- HgSe (mercury selenide) [#164]: rev-vdW-DF2 net magnetization 0.00 μB/atom
- CdZn3BiSb7 [#4]: r²SCAN+rVV10 enthalpy of formation -0.01 eV atom⁻¹
- Ba4PdSb2 [#122], (0 0 1) surface: r²SCAN+rVV10 surface energy σ 0.62 J/m²
- C19H52Br [#25]: r²SCAN+rVV10 mass per unit volume 0.87 g/cm³, energy relative to competing phases 50 meV per atom, cohesive energy per atom 3.92 eV atom⁻¹, density of states at the Fermi energy 0.03 per eV per atom
- CsHf3Bi4Sb [P6/mmm], spin-orbit: if heavy: the Boltzmann equation for a metal (r²SCAN, scaled by Ziman's formula, with PBEsol's spin-orbit correction) Ziman resistivity ρe-ph at T = 77 K (r²SCAN plus SOC correction, if any) 12.81 micro-ohm cm
- RuPtAl2 [#123], (1 0 2) surface: r2SCAN surface energy σ 2.08 J/m²
- CsTi6Ge2Si4Te6 [#69]: r2SCAN average volume per atom 25.9 Å³/atom
- La2BeO4 [#14]: HSE06 computed min. direct gap 5.59 eV
- NaCaCu2H6 [#123]: r2SCAN enthalpy of formation -0.25 eV atom⁻¹
- KSbO2 [#15]: r²SCAN+rVV10 computed band gap 2.16 eV
- HfB (hafnium monoboride) [#63]: r2SCAN mass per unit volume 12.18 g/cm³, energy relative to competing phases 25 meV per atom, cohesive energy per atom 7.05 eV atom⁻¹, density of states at the Fermi energy 0.39 per eV per atom [measured: HfB (cubic, Fm-3m): density = 12.8 g/cm³ (theoretical density)]
- MgZnBr4 [#110], (1 0 0) surface: r2SCAN surface energy σ 0.18 J/m²
- GeBrF [Pna21]: r2SCAN (remark: without LO-TO splitting) maximum zone-center phonon frequency (no LO-TO splitting) 424 cm-1
- SrCa2Hf2O7 [#36]: HSE06 average volume per atom 13.7 Å³/atom
- KNaGa2Sb8 [#31], (0 1 0) surface: r²SCAN+rVV10 surface energy σ 0.65 J/m²
- SnTaS2 [P-6m2], (0001) surface: r2SCAN surface energy σ 0.40 J/m²
- Fe3Pt [Pm-3n]: r2SCAN G 90 GPa, Young's modulus 234 GPa
- SrHfO3 [R-3c]: r²SCAN, of the electrons alone, at long wavelengths birefringence Δn 0.027, refractive index 2.019
- BiMg30O32 [#123]: r2SCAN (remark: the magnetic order is undecided) net magnetization 0.02 μB/atom
- wurtzite silicon carbide: an optimally tuned hybrid (PBE-based) computed Eg^dir − Eg (optimally tuned hybrid) 1.90 eV, tuned fraction of short-range exact exchange 25.0 %, ⟨r²⟩ − ⟨r⟩² of the Wannier function used for tuning 1.99 Å²
- TiAuTl [#216], temperature: 600, bands: hse06, carriers: electrons, doping: 19: strained cells' stresses (r²SCAN) input longitudinal modulus for the AMSET calculation 157 GPa
- Cs3CuSiTe4 [P21/c]: r2SCAN B0 11 GPa
- Ti4Ag9C3 [#164]: r2SCAN net magnetization 0.00 μB/atom
- La2GeTe [#166]: derived from Boltzmann transport at a constant relaxation time (r²SCAN's bands fitted to HSE06's, with spin-orbit coupling), and from Boltzmann transport with scattering in proportion to the density of states (r²SCAN's bands fitted to HSE06's, with spin-orbit coupling) two-model consensus thermoelectric power at room temperature with no doping -19 uV/K
- Sc2PS [#123]: r2SCAN electrical resistivity at 300 K 16.6 micro-ohm cm
- GaVO3 [#2]: r²SCAN+U mass per unit volume 5.15 g/cm³, energy relative to competing phases 5 meV per atom
- ZrTiS3 [#148]: LDA net magnetization 0.00 μB/atom
- Tl2CuCdScTe4 [#8]: AMSET without the carriers' screening of phonons (r²SCAN's bands fitted to HSE06's, with spin-orbit coupling) hole mobility at 600 K (AMSET) 11 cm²/Vs, AMSET-calculated p-type power factor maximized over carrier concentration at 600 K 7.7 μW/(cm K²), thermoelectric power from AMSET for 10¹⁹ holes/cm³ at 600 K 392 uV/K, maximum p-type thermoelectric figure of merit at 600 K (assumed κL) 0.36, hole drift mobility along the second-best axis at T = 600 K from AMSET 13 cm²/Vs, polar optical phonon scattering rate of holes in the pure crystal at 600 K 238.4 per ps
- Zn5Ga12O2N14 [#58]: r2SCAN average volume per atom 11.6 Å³/atom
- K2BiVO6 [#62], temperature: 900, bands: hse06, doping: 19: r²SCAN's bands fitted to HSE06's (with spin-orbit coupling) band gap (+) or band overlap (−) of the band structure used, in HSE06 with SOC 2.87 eV
- Lu2O3 (lutetium oxide) [#167], temperature: 300: r2SCAN max. principal κL (300 K, BTE, r2SCAN) 15.80 W/(m·K), κL (avg., isotopically pure, 300 K, r2SCAN-BTE) 15.62 W/(m·K), τ_4ph⁻¹/τ_tot⁻¹ for heat-carrying modes (r2SCAN-BTE, T = 300 K) 4.3 %, r2SCAN BTE mean free path Λ50 at 50% thermal conductivity accumulation at room temperature 160.5 nm, BTE-calculated LTC along the a axis at room temperature using r2SCAN 15.80 W/(m·K), lattice thermal cond. κ_latt ∥ b (T = 300 K, r2SCAN, Boltzmann eq.) 15.80 W/(m·K) [measured: Lu2O3 (Ia-3): thermal conductivity = 12.6 W/(m K) (single crystal, undoped)]
- ScCuBe4 [#65]: r2SCAN electrical resistivity at 300 K 10.8 micro-ohm cm